First-principles data

(110) HfTi2Ni4Sb4 surface [I-42m], top layer Ni, then Ti2Sb2, from the bulk band edges / DFT (r2SCAN) / ionisation energy 4.7 eV
TiSnO4 [Cm], Fe substituting for Sn (FeSn), on the 2a site, fractional coordinates 0.68, 0, 0.65 / r2SCAN with HSE06 band edges (remark: further charges may be stable) / number of singly occupied orbitals in the +1 charge state 3 / number of singly occupied orbitals in the 0 charge state 4 / number of singly occupied orbitals in the -1 charge state 5 / number of singly occupied orbitals in the -2 charge state 4
(100) HfTiCu2Si4 surface [P4mm], top layer TiCuSi2, then HfCuSi2 and, on the other side, top layer HfCuSi2, then TiCuSi2 / DFT (r2SCAN) / γ_avg 2.12 J m⁻² / average of the principal surface stresses (mean of both faces, tension positive) 1.4 N/m
(10-1) SrAg2SiSe2S2 surface [C2], top layer Se, then S, from the bulk band edges / DFT (r2SCAN) / conduction band minimum below the vacuum level 4.0 eV
Cu3PO4 [P-3m1] / DFT (r2SCAN) / mean atomic volume 11 Å3/atom
Pb0.062Ge0.938Se [Pnma], randomly mixed alloy / r2SCAN+rVV10 / alloy mixing energy E_mix 5.0 meV/atom / Ω (regular solution model) 0.171 eV per shared site / density 5.52 g cm⁻³ / volume expansion relative to Vegard's rule 0.5 %
NpAl2 [Fd-3m], (110) surface, ending in half a plane of Al over NpAl / DFT (r2SCAN) / mean in-plane tensile surface stress 0.7 N/m
(010) Mg2HgSe3 surface [Cc], top layer MgHgSe2, then Mg2Se2, from the bulk band edges / r2SCAN+rVV10 / conduction band minimum below the vacuum level 4.6 eV